DFT results

With WC, we obtain for ScNbCo4 (F-43m) a calculated E_gap of 0.00 eV. With r²SCAN+rVV10, we obtain for trigonal Pt1 S2 Se2 Ti1 (P-3m1) ((11-20) in-plane biaxial strain of -0.75%) a strain energy per atom of 0.669 meV atom⁻¹ and a half-trace of the in-plane stress tensor (compression negative) of -0.679 GPa. Calculations on Ru2Co11NiZn2 (I4/mmm) (+1% biaxial strain in the (001) plane) with DFT (PBEsol) yield a calculated E_gap of 0.00 eV. With r2SCAN meta-GGA, we obtain for orthorhombic F8 Tl1 V1 (Amm2) a calculated E_gap of 2.05 eV.